Computed values

Within PBEsol, H interstitial at the (1/2)⟨110⟩ dislocation of 60° character in Al (Fm-3m, cubic) (slip vector 1/2⟨110⟩ on (111), line sense along ⟨110⟩, one defect per 8.5 Å of dislocation length) is found to have a H nearest-neighbour distance at the dislocation core of 1.86 Å, a q_Löwdin(H) at the dislocation core of -0.08 e, a distance from the dislocation core center to the most stable site of 4.5 Å and a ΔV/V (Voronoi) of its most favorable site in the clean core of 2.3 %.

Within RPBE, H_i at the pure edge dislocation, b = (1/2)⟨111⟩, in Fe (Im-3m, cubic) (slip vector 1/2⟨111⟩ on (110), line sense along ⟨112⟩, one defect per 7.0 Å of dislocation length) is found to have a H nearest-neighbour distance at the dislocation core of 1.77 Å, a q_Löwdin(H) at the dislocation core of -0.28 e, a distance from the dislocation core center to the most stable site of 2.3 Å and a ΔV/V (Voronoi) of its most favorable site in the clean core of 13.4 %.